DFT results

According to r²SCAN, orthorhombic ordered PbS0.5Te0.5 (Pmc21, orthorhombic) has a theoretical bandgap energy of 0.36 eV.
According to HSE06, orthorhombic GeSiCSn (I212121, orthorhombic) (+2% [010] uniaxial strain, lateral dimensions fixed) has a theoretical bandgap energy of 1.02 eV.
According to GGA-PBEsol, orthorhombic Ni3Fe8Mn (Pmmm, orthorhombic) has an average DOS within approximately ±0.4 eV of the Fermi level of 1.106 states/eV per atom, a near-E_F spin polarization of -31.80 % and a largest atomic spin magnetic moment of 2.922 μB.
According to PBEsol+SOC, C12H11Cl3CoN6 (P-1) has a largest atomic spin magnetic moment of 2.407 μB and a maximum absolute m_orb over all atomic sites of 0.165 μB.
According to GGA-PBEsol, orthorhombic PdPt2Fe (Pmmm, orthorhombic) has an average DOS within approximately ±0.2 eV of the Fermi level of 0.991 states/eV per atom, an average v_F of 3.540 10⁵ m/s, a near-E_F spin polarization of -0.01 %, a G_Hill of 86.22 GPa, an E_Hill of 230.7 GPa and a largest atomic spin magnetic moment of 3.031 μB.
At the GGA-PBEsol level, rhombohedral Ga6InN7 (R3, rhombohedral) shows a direction-averaged hole mass m_h (harmonic mean) of 0.304 m_e.
According to SevenNet-0 (machine-learned potential), TaNb4VC3 (Cm) has an enthalpy of formation of -0.50 eV/atom.
According to HSE06+D3, C13H9BrN2O2Se (P21/c) (remark: doubtful) has a direction-averaged hole mass m_h (harmonic mean) of 4.452 m_e.